DFT results

With r2SCAN, we obtain for an In atom (bonded to 6 O; 3.93 Å from the defect) at interstitial H (charge -1; as H on metal; nearest metals In at 1.8 Å, In at 2.1 Å, In at 2.4 Å, Zn at 3.0 Å and Zn at 3.1 Å) in amorphous InZnO_x (In/Zn = 2/1) (remark: such values missed their lab check, which had only other elements; a learned potential made the glass; usually not the lowest form at this charge) a QCC C_Q for In-115 of 106 MHz and an EFG asymmetry parameter η of 0.70. Calculations on an In atom (bonded to 6 O; 3.81 Å from the defect) at an O vacancy (charge +2; the missing O was bonded to 4 In; nearest metals In at 2.2 Å, In at 2.4 Å, In at 2.6 Å, In at 2.7 Å and In at 3.5 Å) in amorphous InGaO_x (In/Ga = 2/1) with HSE06 on r2SCAN geometries (remark: such values missed their lab check, which had only other elements; a learned potential made the glass) yield a QCC C_Q for In-115 of 218 MHz. With r2SCAN, we obtain for an In atom (with a share of the trapped electrons; neighbours O at 2.10, 2.16 and 2.29 Å; nearest metal In at 2.99 Å; 2.49 Å from the defect) at interstitial H (charge -1; as a hydroxyl; nearest metals In at 2.5 Å, In at 2.6 Å, Ga at 2.6 Å, In at 2.6 Å and In at 2.8 Å) in non-crystalline In–Ga–Zn oxide with [In]:[Ga]:[Zn] = 3:2:1 (remark: such values missed their lab check, which had only other elements; a learned potential made the glass; it may ionize in a larger cell; metals trap two of the electrons, and in HSE06 such forms are almost never as stable as charge +1) a QCC C_Q for In-115 of 330 MHz and an EFG asymmetry parameter η of 0.44. With r2SCAN, we obtain for an In atom (bonded to 6 O at 2.13 to 2.25 Å) in In2O3 in the amorphous phase (melt-quench model no. 6, without defects) (remark: such values missed their lab check, which had only other elements; a learned potential made the glass) a QCC C_Q for In-115 of -156 MHz and an EFG asymmetry parameter η of 0.33. With HSE06 on r2SCAN geometries, we obtain for an In atom (bonded to 6 O at 2.17 to 2.28 Å) in amorphous InZnO_x (In/Zn = 5/1) (melt-quench model no. 6, without defects) (remark: such values missed their lab check, which had only other elements; a learned potential made the glass) a QCC C_Q for In-115 of 139 MHz. With r2SCAN, we obtain for an In atom (bonded to 6 O; 3.95 Å from the defect) at an O vacancy with one H 2.7 Å away (charge -1; as H on metal; the missing O was bonded to 2 In and 1 Ga; the metals nearest to the vacant site are In at 1.5 Å, Ga at 1.7 Å, In at 2.9 Å, Zn at 3.2 Å and In at 3.3 Å) in non-crystalline In–Ga–Zn oxide with [In]:[Ga]:[Zn] = 3:1:1 (remark: such values missed their lab check, which had only other elements; a learned potential made the glass; metals trap two of the electrons, and in HSE06 such forms are almost never as stable as charge +1; includes a lasting rearrangement of the glass) a QCC C_Q for In-115 of 148 MHz and an EFG asymmetry parameter η of 0.28. Calculations on an In atom (bonded to 5 O; 3.64 Å from the defect) at an O vacancy holding two H (charge +2; as one H on metal and a hydroxyl; the missing O was bonded to 2 In and 2 Ga; nearest metals Ga at 1.8 Å, In at 2.4 Å, Ga at 2.4 Å, In at 2.4 Å and Ga at 3.4 Å) in amorphous InGaO_x (In/Ga = 3/1) with HSE06 on r2SCAN geometries (remark: such values missed their lab check, which had only other elements; a learned potential made the glass) yield a QCC C_Q for In-115 of 165 MHz. Calculations on an In atom (with a share of the trapped electrons; neighbours O at 2.14, 2.16, 2.22 and 2.56 Å; nearest metal Zn at 2.81 Å; 1.44 Å from the defect) at an O vacancy (charge 0; the missing O was bonded to 1 In and 3 Zn; nearest metals In at 1.4 Å, Zn at 1.9 Å, Zn at 2.0 Å, Zn at 2.2 Å and Zn at 3.2 Å) in non-crystalline In–Ga–Zn oxide with [In]:[Ga]:[Zn] = 2:1:3 with LAK on r2SCAN geometries (remark: such values missed their lab check, which had only other elements; a learned potential made the glass; the sign means little, as η is near 1) yield a QCC C_Q for In-115 of 235 MHz and an EFG asymmetry parameter η of 0.95.